Relaxed structures from a DFT study of interstitial O near the interface of amorphous Al2O3 on amorphous InGaZnO4

They can include metastable forms and reference structures, such as a clean host or a free molecule. Learned potentials proposed many of the starting structures, and made any amorphous part.

A periodic cell (Al52Ga20In20O159Zn20), relaxed in HSE06:
271
Lattice="11 0 0 0 11 0 0 0 25.6374" pbc="T T T"
O 7.58 9.493 0.179
O 0.314 9.92 0.217
Ga 8.292 3.729 0.293
In 2.574 3.947 0.49
Zn 6.889 0.225 0.677
Zn 3.538 0.533 0.679
O 5.736 7.194 0.659
In 9.432 9.148 0.95
O 8.973 5.312 1.048
In 3.604 7.527 1.021
Ga 5.677 5.299 1.078
In 10.966 6.17 1.108
O 1.462 7.689 1.062
O 5.856 3.227 1.19
O 3.835 5.402 1.25
O 3.064 2.21 1.644
O 9.055 2.696 1.641
Zn 10.964 2.899 1.626
O 3.295 9.815 1.595
O 0.36 0.969 1.731
Zn 1.42 9.523 1.877
O 0.908 4.487 2.173
O 5.752 0.281 2.312
O 9.888 7.64 2.254
O 8.776 10.579 2.49
Ga 5.78 2.094 2.577
O 6.331 5.561 2.914
Zn 8.425 5.646 2.861
Ga 10.365 0.267 3.089
O 4.224 7.697 3.056
Ga 2.826 2.003 3.437
Zn 8.819 2.783 3.549
O 0.35 9.695 3.525
In 4.241 9.882 3.463
O 7.124 1.996 3.841
O 0.944 6.707 3.782
O 4.583 2.658 3.899
Ga 1.32 4.875 3.963
Ga 10.523 7.928 3.986
Zn 4.973 4.652 4.056
O 8.508 7.248 4.095
O 2.877 0.341 4.158
Zn 2.777 7.142 4.223
In 5.958 7.31 4.231
In 7.392 10.851 4.167
O 9.247 4.482 4.303
O 1.63 3.006 4.358
O 6.015 9.346 4.364
O 10.105 1.427 4.505
O 3.179 5.201 4.572
Zn 1.561 10.127 5.025
O 2.967 8.821 5.137
O 7.792 6.936 5.335
Ga 5.693 2.36 5.515
O 6.192 4.158 5.576
O 8.727 10.058 5.604
Zn 0.109 2.937 5.658
O 10.646 8.145 5.819
O 0.826 4.878 5.893
O 6.543 0.823 5.96
In 8.331 4.854 6.073
O 5.079 6.824 6.114
In 2.758 4.017 6.361
In 9.759 0.561 6.522
O 4.104 2.298 6.578
Zn 0.306 6.529 6.705
O 0.822 10.741 6.738
In 8.776 8.3 6.839
In 3.878 8.271 6.929
O 9.643 2.654 7.004
Zn 2.711 0.91 7.089
O 1.444 2.522 7.185
O 4.155 10.368 7.308
Zn 5.626 5.382 7.39
O 9.438 6.246 7.423
O 1.756 7.669 7.616
In 6.356 10.815 7.716
O 7.41 4.43 7.872
O 7.071 8.832 7.92
Ga 0.823 9.275 7.886
O 3.967 4.481 7.985
O 8.444 0.423 8.207
Ga 4.381 2.706 8.54
In 8.065 2.547 8.563
O 10.126 8.996 8.621
O 6.056 1.88 8.654
In 0.242 3.036 8.822
O 4.183 8.318 9.037
O 3.3 1.163 9.093
Zn 8.573 5.498 9.071
Ga 3.856 10.21 9.191
O 5.887 6.112 9.291
O 1.945 9.757 9.343
O 10.936 1.101 9.535
Zn 2.253 7.582 9.584
O 9.447 3.773 9.665
In 6.257 8.132 9.699
O 5.644 10.4 9.837
O 1.663 3.899 10.029
Zn 1.641 0.512 10.113
In 9.341 10.972 10.074
Ga 9.988 7.896 10.17
O 8.331 7.048 10.255
O 4.504 3.42 10.365
Ga 4.689 5.279 10.385
O 0.488 6.924 10.418
Zn 6.076 1.272 10.568
O 8.04 1.532 10.63
O 3.206 6.412 10.783
Ga 2.859 3.01 11.194
O 9.75 9.376 11.312
In 1.197 5.322 11.623
O 2.159 1.403 11.698
In 9.19 2.858 11.763
O 3.376 9.346 11.86
O 5.433 5.924 12.044
Zn 7.534 6.276 11.995
Ga 4.21 7.505 12.001
O 5.885 8.473 11.963
O 5.221 1.226 12.264
O 10.945 3.695 12.283
O 8.106 4.523 12.412
Zn 4.985 10.331 12.396
O 2.844 4.242 12.526
O 10.122 1.07 12.768
Ga 0.945 1.258 13.059
Ga 9.795 8.938 13.12
O 8.295 7.767 13.219
Ga 2.284 9.11 13.348
O 0.54 8.277 13.437
Zn 4.35 4.885 13.455
O 3.255 7.348 13.533
Ga 5.938 2.034 13.709
O 0.605 5.615 13.659
O 7.79 2.181 13.783
Ga 6.684 8.442 13.776
O 1.537 10.748 13.928
O 5.878 3.836 14.042
Al 0.074 3.999 14.074
Al 7.755 4.056 14.074
O 6.244 10.19 14.073
O 1.009 2.519 14.34
O 9.495 9.942 14.606
Al 0.654 6.982 14.668
In 9.311 1.068 14.791
O 9.446 3.809 14.847
O 7.477 5.581 15.045
O 3.118 9.23 15.119
O 5.749 7.605 15.226
Al 3.649 7.507 15.341
O 5.325 1.45 15.391
O 4.136 5.699 15.359
O 10.205 7.238 15.617
Al 1.958 10.438 15.67
Al 6.191 10.93 15.677
O 3.086 3.407 15.842
Al 5.839 5.686 15.831
O 1.981 6.776 15.765
Al 1.419 2.526 16.087
O 0.679 4.268 16.084
Al 2.46 5.05 16.096
Al 8.64 6.495 16.069
Al 9.839 8.975 16.066
O 7.83 0.317 16.22
O 2.256 1.003 16.319
Al 4.607 2.764 16.426
O 8.196 8.253 16.369
O 0.474 9.663 16.382
O 10.537 1.875 16.457
Al 9.831 3.575 16.664
O 5.757 4.103 16.788
O 5.541 9.749 16.798
Al 6.519 8.217 16.935
O 8.086 2.809 17.241
O 8.939 5.143 17.199
O 3.971 7.665 17.296
O 6.672 6.391 17.361
Al 7.295 4.321 17.625
O 2.734 10.163 17.694
Al 7.906 1.154 17.774
Al 4.196 9.313 17.844
O 4.3 1.939 17.938
O 2.527 5.212 17.865
O 1.546 2.586 18.06
Al 0.992 9.584 18.093
Al 2.64 1.058 18.15
Al 2.739 6.878 18.333
O 10.33 3.517 18.491
O 6.492 0.54 18.644
Al 10.896 1.796 18.636
Al 1.158 4.308 18.642
O 1.383 7.949 18.572
O 10.2 9.097 18.569
O 9.335 0.817 18.745
O 6.74 8.492 18.715
O 0.879 0.214 18.825
O 0.126 5.751 18.893
Al 7.215 6.782 19.145
Al 9.467 5.05 19.207
O 7.475 4.745 19.331
O 8.951 6.834 19.324
Al 10.701 7.44 19.279
Al 5.123 1.512 19.475
O 4.56 9.355 19.622
Al 9.492 10.312 19.652
Al 6.388 9.973 19.787
O 3.345 0.886 19.888
O 3.48 6.739 19.936
O 1.884 4.253 20.346
O 5.965 6.39 20.349
O 0.461 1.929 20.434
O 5.99 2.809 20.454
O 8.002 10.182 20.496
Al 0.985 0.214 20.711
Al 4.864 7.771 20.718
Al 6.163 4.628 20.791
O 2.068 9.766 20.835
O 5.578 0.358 20.877
O 9.783 4.699 20.93
Al 3.761 10.464 20.944
O 0.109 7.478 21.005
Al 2.963 5.482 21.053
O 10.453 10.393 21.079
O 6.213 8.792 21.441
Al 1.309 3.003 21.473
O 4.387 4.583 21.643
Al 6.605 1.671 21.812
Al 0.071 5.774 21.796
Al 1.67 8.183 21.757
O 3.634 8.264 21.974
O 1.838 6.294 22.14
Al 7.601 9.63 22.123
O 8.269 2.349 22.241
O 7.196 4.856 22.302
Al 8.885 4.205 22.384
O 1.009 0.498 22.519
O 2.705 2.466 22.491
O 0.448 3.979 22.631
O 3.874 10.938 22.75
Al 4.154 3.372 22.916
Al 10.623 10.258 22.861
O 7.005 0.119 22.995
O 9.069 9.081 22.964
O 5.614 2.394 23.125
O 9.783 5.925 23.059
O 0.8 8.895 23.243
Al 2.479 0.865 23.295
O 5.063 6.478 23.6
Al 4.181 7.944 23.597
Al 6.597 5.76 23.712
Al 9.302 7.461 23.72
Al 5.363 10.854 23.723
Al 8.699 1.718 23.857
O 9.998 0.528 24.175
O 9.316 3.538 24.194
O 7.611 7.159 24.186
O 5.396 9.143 24.226
Al 0.101 3.922 24.322
O 4.064 3.475 24.681
O 2.869 8.089 24.718
O 2.156 0.565 24.953
Al 5.715 2.652 25.023
Al 1.081 8.41 24.972
O 6.68 4.606 25.099
O 10.33 7.677 25.135
O 5.195 0.819 25.217
O 7.506 1.963 25.174
O 1.005 5.122 25.204
Al 6.577 8.215 25.176
O 0.566 2.571 25.343
Al 0.457 0.747 25.506

A periodic cell (Al104Ga40In40O317Zn40), relaxed in HSE06:
541
Lattice="11 11 0 -11 11 0 0 0 25.6374" pbc="T T T"
O -3.415 9.472 0.211
O 7.573 9.484 0.185
O 0.258 9.905 0.222
O 0.312 20.917 0.223
Ga -2.709 3.752 0.313
Ga -2.698 14.727 0.288
In 2.571 3.933 0.498
In 2.586 14.962 0.481
O -5.28 7.204 0.641
O 5.714 7.184 0.66
Zn -4.099 11.223 0.659
Zn 6.896 11.227 0.664
Zn -7.464 11.527 0.686
Zn 3.541 11.55 0.66
In -7.392 7.531 1.033
In -1.593 9.067 1.043
O -2.024 16.307 1.047
In -1.572 20.146 0.958
Ga -5.307 5.309 1.064
O -2.025 5.326 1.085
In -0.05 6.129 1.148
In 3.569 7.514 1.05
O 1.383 7.708 1.108
Ga -5.332 16.299 1.082
In -0.032 17.167 1.109
O 1.464 18.687 1.066
O -5.158 14.233 1.19
O 5.852 14.213 1.17
O 3.82 5.397 1.271
O 3.847 16.403 1.258
O -1.946 2.687 1.629
Zn -0.038 2.888 1.634
O -7.7 9.812 1.612
O 3.333 9.808 1.56
O 3.049 13.215 1.622
O -1.919 13.682 1.622
Zn -0.008 13.889 1.608
O 0.363 0.965 1.735
O 0.385 11.952 1.72
O -7.93 13.201 1.658
Zn 1.461 9.64 1.812
Zn 1.42 20.526 1.88
O 0.913 4.468 2.188
O 0.915 15.483 2.167
O -5.208 11.282 2.319
O 5.769 11.281 2.306
O -1.122 18.63 2.26
O -1.339 7.527 2.514
O -2.198 10.553 2.481
O 8.783 10.575 2.498
Ga -5.214 13.101 2.575
Ga 5.809 13.094 2.567
O -4.634 5.557 2.857
Zn -2.565 5.791 2.941
O -4.659 16.566 2.912
Zn -2.566 16.658 2.861
O -6.745 7.686 3.07
O 4.264 7.712 3.054
Ga -0.628 11.273 3.076
Ga 10.365 11.275 3.1
In 4.279 9.888 3.436
Ga 2.842 13.016 3.418
Zn -2.17 2.83 3.54
O 0.415 9.712 3.484
In -6.765 9.867 3.487
Ga -8.166 13.002 3.455
Zn -2.155 13.805 3.529
O 0.35 20.696 3.527
O 1.071 6.707 3.711
O -3.851 13.024 3.817
O 7.143 13.011 3.837
O 0.952 17.707 3.768
Ga -0.249 7.966 3.944
O -6.404 13.654 3.907
O 4.594 13.66 3.872
Ga 1.354 4.865 3.972
Zn 4.973 15.667 3.979
Ga 1.323 15.874 3.956
Ga -0.47 18.925 3.984
In -3.64 10.884 4.117
O 2.902 11.34 4.109
Zn -5.994 15.652 4.062
O -2.508 18.254 4.109
In 6.003 7.327 4.231
In 7.417 10.87 4.185
O -8.119 11.34 4.174
Zn 2.788 18.134 4.218
O -1.716 4.528 4.272
Zn 2.885 7.113 4.275
In -5.02 7.31 4.272
O -1.731 15.498 4.293
O 1.633 3.002 4.374
O -4.993 9.366 4.394
O 6.036 9.364 4.377
O 1.644 14.002 4.354
O -0.904 1.437 4.511
O -0.873 12.434 4.481
O 3.187 16.197 4.548
O 3.21 5.174 4.588
O -3.125 6.895 4.979
Zn -9.441 10.124 5.03
Zn 1.615 10.173 5.028
O -8.038 8.814 5.132
O 2.977 8.828 5.134
O -3.193 17.92 5.363
O -2.267 10.071 5.495
Ga -5.305 13.377 5.528
Ga 5.699 13.378 5.497
O 6.155 15.186 5.524
O 8.738 10.059 5.623
O -4.787 15.166 5.583
Zn 0.107 2.958 5.673
O -0.39 8.11 5.735
Zn 0.13 13.935 5.66
O -0.348 19.135 5.812
O 0.842 4.908 5.891
In -2.786 5.008 5.948
O -4.444 11.843 5.938
O 0.844 15.88 5.886
O 6.565 11.853 5.967
O -5.924 6.828 6.134
O 5.065 6.835 6.095
In -2.629 15.829 6.085
In 2.779 15.022 6.342
In 2.769 4.029 6.392
In -2.371 8.223 6.539
In 9.785 11.544 6.548
In -1.257 11.555 6.473
O -6.878 13.309 6.598
O 4.116 13.308 6.566
Zn 0.262 6.544 6.717
O -10.16 10.736 6.749
O 0.805 10.74 6.715
Zn 0.322 17.528 6.707
In -7.127 8.274 6.929
In 3.885 8.295 6.93
In -2.21 19.293 6.851
O -1.362 13.667 6.967
O -1.278 2.599 7.062
Zn -8.275 11.918 7.096
Zn 2.726 11.93 7.11
O 1.475 2.532 7.196
O 1.458 13.526 7.184
O -6.845 10.37 7.298
O 4.159 10.392 7.307
Zn -5.382 5.385 7.393
O -1.633 6.315 7.357
Zn -5.357 16.393 7.378
O -1.537 17.233 7.431
O 1.717 7.699 7.612
O 1.77 18.667 7.618
In -4.638 10.806 7.674
In 6.379 10.828 7.72
O -3.58 4.436 7.787
O -3.937 8.811 7.809
O 7.071 8.833 7.913
Ga 0.81 9.315 7.916
O -3.579 15.429 7.877
Ga 0.838 20.273 7.899
O 3.992 4.491 8.004
O 3.965 15.485 7.982
O -2.556 11.429 8.146
O 8.45 11.421 8.235
In 8.076 13.57 8.525
Ga 4.393 13.721 8.539
O 6.068 12.9 8.647
In -2.92 13.538 8.555
Ga -6.595 13.706 8.559
O -0.861 19.979 8.609
O -0.865 9.075 8.675
O -4.927 12.872 8.663
In 0.235 3.026 8.821
In 0.258 14.039 8.823
Zn -2.456 5.527 9.007
O -6.797 8.315 9.034
O 4.184 8.329 9.028
O -7.672 12.149 9.107
O 3.313 12.185 9.102
Zn -2.411 16.49 9.076
Ga -7.118 10.207 9.187
Ga 3.868 10.225 9.192
O -5.086 6.099 9.289
O 5.892 6.126 9.278
O -9.035 9.75 9.35
O 1.966 9.782 9.348
O -0.045 12.107 9.532
O -0.044 1.097 9.561
O -1.566 3.81 9.644
Zn 2.245 7.59 9.572
In -4.705 8.132 9.64
Zn 2.264 18.583 9.589
In 6.264 8.139 9.697
O -1.54 14.761 9.658
O -5.3 10.368 9.789
O 5.652 10.415 9.834
O 1.654 3.904 10.026
In -1.624 10.911 9.978
O 1.676 14.905 10.029
In 9.341 11.012 10.123
Zn -9.333 11.505 10.124
Zn 1.654 11.526 10.133
O -2.679 7.067 10.231
Ga -1.015 7.912 10.165
Ga -1.006 18.9 10.165
O -2.659 18.043 10.253
Ga 4.684 5.289 10.36
O 0.48 6.925 10.404
O -6.501 14.431 10.373
O 4.52 14.43 10.368
Ga 4.708 16.289 10.395
O 0.497 17.931 10.425
Zn -4.866 12.216 10.562
Zn 6.078 12.3 10.563
O -2.909 12.48 10.602
O 8.035 12.572 10.628
O 3.205 6.424 10.77
O 3.224 17.421 10.782
Ga 2.853 3.024 11.195
Ga 2.873 14.02 11.195
O -1.255 9.377 11.328
O -1.253 20.377 11.309
In 1.188 5.332 11.619
In 1.2 16.324 11.624
In -1.817 2.898 11.746
O -8.831 12.412 11.707
O 2.173 12.416 11.713
In -1.799 13.821 11.758
O -7.617 9.359 11.862
O 3.379 9.351 11.863
O -5.556 5.932 12.048
O 5.433 5.928 12.027
Zn -3.461 6.297 11.985
Ga -6.774 7.518 11.997
Ga 4.21 7.509 11.992
O -5.106 8.481 11.972
O 5.887 8.478 11.954
Zn -3.463 17.258 11.986
O -5.746 12.21 12.247
O -0.054 3.699 12.282
O 5.226 12.23 12.261
O -0.055 14.695 12.274
O -2.894 4.547 12.421
Zn -6.009 10.325 12.427
Zn 4.99 10.336 12.39
O -2.885 15.503 12.399
O 2.834 4.256 12.527
O 2.852 15.255 12.523
O -0.888 1.074 12.743
O -0.86 12.083 12.809
Ga 0.934 1.262 13.049
Ga -1.205 8.946 13.129
Ga 0.962 12.268 13.078
Ga -1.207 19.93 13.115
O -2.7 7.764 13.231
O -2.708 18.759 13.213
Ga -8.717 9.11 13.344
Zn 4.354 4.889 13.44
O 0.544 8.285 13.446
Ga 2.289 9.112 13.353
O 0.539 19.272 13.433
O 3.263 7.349 13.53
Zn 4.353 15.9 13.458
O 3.264 18.355 13.53
O 0.592 5.623 13.656
Ga -5.058 13.031 13.7
Ga 5.936 13.039 13.709
O 0.609 16.61 13.664
Ga -4.313 8.439 13.781
Ga 6.682 8.438 13.768
O -3.207 13.176 13.786
O 7.787 13.19 13.784
O -9.477 10.747 13.92
O 1.554 10.754 13.936
O -5.121 14.835 14.028
O 5.874 14.84 14.042
Al 0.069 4.005 14.076
Al -3.25 4.066 14.077
O -4.753 10.188 14.086
O 6.243 10.186 14.07
Al 0.067 14.995 14.06
Al -3.239 15.05 14.066
O 0.992 2.515 14.339
O 1.028 13.541 14.348
O -1.507 9.937 14.623
O 9.491 9.941 14.597
Al 0.653 6.986 14.671
Al 0.652 17.98 14.667
O -1.559 3.818 14.85
In -1.688 12.064 14.806
In 9.306 12.071 14.779
O -1.55 14.812 14.848
O -3.521 16.575 15.04
O -3.529 5.584 15.056
O -7.891 9.234 15.117
O 3.121 9.226 15.124
O -5.254 7.609 15.235
O 5.749 7.601 15.223
Al -7.353 7.511 15.341
Al 3.652 7.502 15.339
O 4.136 5.694 15.356
O 5.323 12.449 15.39
O -5.678 12.45 15.383
O 4.133 16.703 15.364
O -0.791 7.238 15.631
O -0.8 18.238 15.612
Al -9.057 10.44 15.662
Al 1.965 10.439 15.677
Al -4.811 10.933 15.685
Al 6.187 10.927 15.674
O 3.08 3.402 15.841
Al -5.166 5.691 15.841
O 1.984 6.772 15.762
Al -5.16 16.679 15.824
O 1.979 17.779 15.764
O 3.085 14.411 15.855
Al 1.41 2.524 16.085
O 0.677 4.268 16.082
Al 2.46 5.047 16.096
Al -2.357 6.495 16.069
Al -1.159 8.974 16.085
Al 1.419 13.53 16.098
O 0.677 15.27 16.122
Al 2.459 16.054 16.104
Al -2.362 17.492 16.067
Al -1.168 19.976 16.058
O -3.174 11.319 16.231
O 7.827 11.316 16.216
O -8.755 12 16.317
O 2.256 12.005 16.325
O -2.806 8.248 16.378
O 8.193 8.251 16.368
O 0.481 9.665 16.384
Al -6.398 13.76 16.422
Al 4.606 13.764 16.428
O 0.465 20.663 16.383
O -0.473 1.875 16.455
O -0.46 12.876 16.462
Al -1.178 3.573 16.665
Al -1.162 14.578 16.668
O 5.537 9.746 16.796
O -5.463 9.752 16.805
O -5.243 15.097 16.782
O 5.754 15.104 16.791
Al -4.484 8.218 16.941
Al 6.515 8.213 16.932
O -2.066 5.143 17.204
O -2.912 13.809 17.246
O 8.08 13.808 17.244
O -2.062 16.142 17.201
O -7.035 7.67 17.299
O 3.97 7.66 17.3
O -4.34 6.391 17.373
O -4.329 17.386 17.357
Al -3.709 4.322 17.629
Al -3.707 15.32 17.624
O -8.273 10.165 17.7
O 2.736 10.163 17.699
Al -6.809 9.317 17.848
Al 4.197 9.308 17.848
Al -3.096 12.157 17.782
Al 7.903 12.151 17.771
O 2.523 5.21 17.866
O -6.705 12.933 17.934
O 4.303 12.938 17.941
O 2.529 16.218 17.872
O 1.539 2.584 18.06
Al 0.993 9.584 18.093
Al -8.367 12.055 18.149
O 1.545 13.582 18.073
Al 0.986 20.584 18.095
Al 2.642 12.059 18.155
Al 2.735 6.875 18.335
Al 2.738 17.883 18.339
O -0.676 3.516 18.494
O -0.672 14.515 18.501
Al -0.111 1.795 18.64
Al 1.153 4.306 18.642
O 1.379 7.949 18.57
O -0.808 9.094 18.556
O 6.491 11.533 18.645
Al -0.104 12.794 18.648
Al 1.152 15.312 18.633
O 1.379 18.95 18.576
O -0.804 20.097 18.576
O -4.262 8.494 18.722
O 6.731 8.488 18.713
O -4.511 11.543 18.651
O 9.328 11.816 18.749
O -10.129 11.214 18.829
O 0.875 11.206 18.836
O -1.666 11.815 18.752
O 0.121 5.749 18.894
O 0.119 16.753 18.895
Al -3.793 17.779 19.146
Al -1.539 5.05 19.211
Al -3.789 6.784 19.151
Al -1.538 16.05 19.21
O -3.528 4.743 19.336
O -2.052 6.835 19.328
Al -0.302 7.438 19.276
O -3.534 15.745 19.332
O -2.057 17.834 19.328
Al -0.305 18.441 19.283
Al -5.885 12.511 19.476
Al 5.127 12.51 19.476
O 4.552 9.348 19.631
O -6.444 9.356 19.626
Al -1.512 10.305 19.651
Al 9.486 10.311 19.657
Al -4.616 9.974 19.792
Al 6.382 9.965 19.789
O 3.465 6.739 19.944
O -7.659 11.885 19.89
O 3.344 11.887 19.89
O 3.479 17.742 19.942
O 1.875 4.25 20.349
O 5.952 6.389 20.349
O 1.88 15.253 20.343
O 0.453 1.929 20.438
O -5.037 6.389 20.358
O 0.457 12.917 20.45
O -3.001 10.181 20.501
O 7.996 10.17 20.498
O -5.022 13.811 20.453
O 5.996 13.802 20.458
Al -6.139 7.771 20.724
Al 4.849 7.766 20.734
Al -10.024 11.215 20.715
Al 0.977 11.201 20.721
O -8.942 9.768 20.837
Al -4.848 15.629 20.791
Al 6.163 15.623 20.793
O -1.226 4.707 20.939
O 2.069 9.758 20.851
Al -7.248 10.461 20.947
Al 3.758 10.471 20.943
O -5.426 11.36 20.882
O 5.573 11.353 20.877
O -1.224 15.7 20.934
O 0.109 7.476 21.002
O 0.102 18.478 21.009
Al 2.952 5.479 21.058
O -0.553 10.371 21.08
Al 2.96 16.481 21.053
O -0.557 21.396 21.086
O -4.791 8.794 21.445
O 6.203 8.785 21.449
Al 1.298 3.003 21.478
Al 1.308 14.006 21.469
O 4.378 4.582 21.645
O 4.381 15.572 21.638
Al 0.06 5.78 21.802
Al 1.663 8.172 21.769
Al -4.404 12.675 21.809
Al 6.606 12.661 21.82
Al 0.066 16.776 21.8
Al 1.664 19.184 21.759
O 3.618 8.238 22.001
O -7.371 8.276 21.976
Al -3.405 9.63 22.128
Al 7.595 9.62 22.126
O 1.836 17.297 22.14
O 1.825 6.282 22.15
O -2.744 13.354 22.235
O -3.805 4.852 22.306
O 8.271 13.343 22.255
O -3.816 15.858 22.303
Al -2.118 4.199 22.392
Al -2.127 15.209 22.384
O -9.998 11.498 22.524
O 0.998 11.466 22.531
O -8.305 13.47 22.499
O 2.694 13.452 22.495
O 0.431 3.974 22.637
O 0.452 14.986 22.628
O -7.133 10.944 22.752
O 3.866 10.93 22.751
Al -0.394 10.24 22.866
Al -6.854 14.374 22.92
Al 4.148 14.361 22.909
Al -0.383 21.256 22.867
O -1.942 9.077 22.977
O 9.064 9.079 22.971
O -3.993 11.125 23.001
O 6.988 11.101 22.995
O -1.21 5.939 23.078
O -5.396 13.39 23.128
O 5.614 13.395 23.122
O -1.225 16.926 23.062
O 0.796 19.895 23.248
O 0.76 8.853 23.267
Al 2.467 11.85 23.3
Al -8.528 11.867 23.3
O -5.947 6.479 23.583
O 5.043 6.455 23.618
Al -6.823 7.949 23.598
Al 4.149 7.914 23.627
Al -4.413 5.763 23.706
Al -1.711 7.464 23.746
Al 5.352 10.829 23.722
Al -5.642 10.866 23.721
Al -4.414 16.756 23.717
Al -1.707 18.459 23.73
Al -2.316 12.713 23.847
Al 8.711 12.731 23.875
O -1.686 3.545 24.208
O -3.404 7.163 24.182
O 5.364 9.125 24.244
O -5.604 9.154 24.22
O -1.018 11.526 24.163
O 10 11.531 24.188
O -1.69 14.536 24.185
O -3.402 18.158 24.189
Al 0.1 3.928 24.331
Al 0.097 14.915 24.316
O -6.942 14.475 24.686
O 4.064 14.473 24.674
O 2.869 19.094 24.725
O 2.827 8.047 24.752
Al 1.038 8.39 25.002
O 2.134 11.528 24.955
O -8.844 11.562 24.959
Al 5.715 13.64 25.016
Al -5.288 13.658 25.026
Al 1.08 19.41 24.976
O -4.31 4.62 25.102
O -4.32 15.599 25.1
O -0.674 18.675 25.141
O 1 5.129 25.221
O -0.733 7.657 25.216
Al -4.43 8.225 25.172
Al 6.561 8.208 25.187
O -5.807 11.819 25.224
O 5.19 11.811 25.204
O -3.498 12.962 25.175
O 7.503 12.957 25.173
O 1.002 16.112 25.203
O 0.576 2.575 25.349
O 0.555 13.554 25.323
Al 0.457 0.745 25.512
Al 0.426 11.735 25.485
